First-principles data

| compound | symmetry | theory | density [g/cc] | ⟨d_NN⟩ [Å] | unit cell dimension a [Å] | unit cell dimension b [Å] | c [Å] | angle β between the conventional lattice vectors a and c [deg] |
|---|---|---|---|---|---|---|---|---|
| Yb2CN2Cl2 | No. 12 | PBEsol | 6.453 | 2.003 | 9.134 | 3.877 | 6.723 | 98.87 |